At the HSE06 level, CsRbIn2F6 (Pc) shows a theoretical band gap of 4.71 eV.
According to r2SCAN, Co3FeN4 (P-43m) has a theoretical band gap of 0.00 eV.